First-principles data

reaction Rh(CH2CHCHCH2)(Cp)* → Rh(CH2CHCHCH2)* + (Cp)* on Rh(100) by optB88-vdW//rev-vdW-DF2 (remark: the same calculation in rev-vdW-DF2 missed its lab check; it probably has a faster way to split) → saddle-point energy with respect to the gaseous reactant -3.23 eV
reaction IrCp(CO)2* → IrCp(CO)* + CO* on Ir(211) precovered with 7.7 CO per nm², 1.82 nm² surface supercell by optB88-vdW//rev-vdW-DF2 (remark: the same calculation in rev-vdW-DF2 missed its lab check on clean surfaces' barriers) → saddle-point energy with respect to the gaseous reactant -2.75 eV, E_TS(covered) − E_TS(clean), both relative to the gas phase 1.92 eV
reaction Ru(Me-amd)2(CO)2* → Ru(Me-amd)2(CO)* + CO* on Ru(0001) precovered with 7.5 O per nm², 1.59 nm² cell, Me-amd: N,N'-dimethylacetamidinate by RPBE//rev-vdW-DF2 (remark: the barrier may be far too high, as the path may not begin at the reactant's lowest pose) → saddle-point energy with respect to the gaseous reactant 1.66 eV
N₂H₄* → 2 NH₂* on NH-precovered Mo(321) (12.6 NH/nm²), 1.11 nm² surface supercell by r2SCAN+rVV10//rev-vdW-DF2 (remark: the same calculation in rev-vdW-DF2 missed its lab check on clean surfaces' barriers; the barrier may be too high, as the path starts above the reactants' lowest state; any barrier to entering the layer is left out) → saddle-point energy with respect to the gaseous reactant -0.65 eV